When the (0001) surface of Ca3InN3 (P63/m) (12.5 Å film) is calculated with HISS+SOC, the ionization potential (IP) is 4.7 eV.
We ran r2SCAN on a (0001)-oriented surface of bismuth sulphide (R-3c) (9.3 Å thick film) and found that its ionization potential (IP) is 4.9 eV.
We ran r2SCAN on a (001)-oriented surface of Ga4SiO8 (C2/m) (15.1 Å thick film) and found that its ionization potential (IP) is 6.9 eV.
When a (100)-oriented surface of BeHg3S4 (I-42m) (5.6 Å thick film) is calculated with PBEsol, the ionization potential (IP) is 6.1 eV.
We ran LDA on the (11-20) surface of KBiSTe (R3m) (6.4 Å film) and found that its ionization potential (IP) is 4.3 eV.
We ran LDA on Te substituting for S (site 2 of 2) in a sheet of HfS2Br2 (1 in 12) and found that its ionization potential (IP) is 6.1 eV.
When a (10-11)-oriented surface of Sr2CN2F2 (P-3m1) (9.6 Å thick film) is calculated with r2SCAN, the ionization potential (IP) is 4.8 eV.
When a (010)-oriented surface of Zn3Se2Te (Cc) (12.3 Å thick film) is calculated with r2SCAN+D4, the ionization potential (IP) is 5.7 eV.
We ran PBEsol on the (11-20) surface of CsIrS2 (P63/mmc) (9.4 Å film) and found that its ionization potential (IP) is 3.0 eV.
We ran LAK on a (100)-oriented surface of MgTl2SiSe4 (I-42m) (4.0 Å thick film) and found that its ionization potential (IP) is 5.9 eV.
We ran r2SCAN+D3(BJ) on a sheet of Hf4ZrS10 (C2/m) (1 layer) and found that its ionization potential (IP) is 6.7 eV.
We ran r2SCAN+D3(BJ) on a (11-20)-oriented surface of InGa4NAs4 (R3m) (3.9 Å thick film) and found that its ionization potential (IP) is 5.6 eV.
When a 2D slab of RhPoBr (C2/m) (1L) is calculated with optB88-vdW, the ionization potential (IP) is 5.2 eV.
We ran PBEsol on a 2D slab of bismuth selenide bromide (remark: doubtful) and found that its ionization potential (IP) is 6.5 eV.
We ran r2SCAN+D3(BJ)-ATM on the (100) surface of Hg2ZnSTe2 (I-4m2) (4.3 Å film) and found that its ionization potential (IP) is 5.3 eV.
We ran r2SCAN on the (100) surface of HoAgTe2 (P-421m) (3.5 Å film) and found that its ionization potential (IP) is 5.2 eV.
We ran r2SCAN on a (110)-oriented surface of vacancy-ordered double perovskite rubidium hexabromopalladate(IV) (10.9 Å thick film) and found that its ionization potential (IP) is 6.7 eV.
When a (100)-oriented surface of distrontium cerium oxide (Pbam) (9.1 Å thick film) is calculated with sX-LDA, the ionization potential (IP) is 6.1 eV.
We ran r2SCAN on a (010)-oriented surface of ZrTiTe3 (P2_1/m) (3.8 Å thick film) and found that its ionization potential (IP) is 4.7 eV.
When a (010)-oriented surface of GeSiO4 (Pc) (21.2 Å thick film) is calculated with r2SCAN, the ionization potential (IP) is 8.3 eV.
When the (101) surface of scheelite-type LuVO4 (I41/a) (4.5 Å film) is calculated with r2SCAN+rVV10, the ionization potential (IP) is 7.4 eV.
When a (100)-oriented surface of silver antimony disulfide (Pnma) (6.2 Å thick film) is calculated with PBEsol, the ionization potential (IP) is 5.5 eV.
We ran PBEsol on a (110)-oriented surface of KVCl6 (F-43m) (6.8 Å thick film) and found that its ionization potential (IP) is 7.1 eV.
When a (010)-oriented surface of sodium carbodiimide (C2/m) (14.8 Å thick film) is calculated with N12, the ionization potential (IP) is 4.1 eV.
We ran HSEsol on a (10-10)-oriented surface of CsNiI3 (P6_3/mmc) (20.5 Å thick film) (remark: not the ground state) and found that its ionization potential (IP) is 5.5 eV.
We ran HSEsol+SOC on a (010)-oriented surface of BaHOBr (Pnma) (4.3 Å thick film) and found that its ionization potential (IP) is 7.2 eV.
When a (100)-oriented surface of FrLiZnPo2 (I-4m2) (6.8 Å thick film) is calculated with HSE06, the ionization potential (IP) is 4.3 eV.
When a (001)-oriented surface of Cs2VF4 (I4/mmm) (21.9 Å thick film) is calculated with vdW-DF-C09 (remark: not the ground state), the ionization potential (IP) is 0.4 eV.
We ran HSE06+D3 on a 2D slab of Sn3ZnO4 (Amm2) (3 layers thick) (remark: doubtful) and found that its ionization potential (IP) is 4.1 eV.
We ran LDA on a (001)-oriented surface of La2GaN3 (C2/c) (17.8 Å thick film) and found that its ionization potential (IP) is 4.2 eV.
When Cl substituting for I (next to 2 Mg and 1 Sr) in a sheet of SrMg2I6 (1 in 18) is calculated with HSE12s, the ionization potential (IP) is 7.2 eV.
When a (10-10)-oriented surface of BaPdO3 (P6_3mc) (14.7 Å thick film) is calculated with LDA, the ionization potential (IP) is 3.7 eV.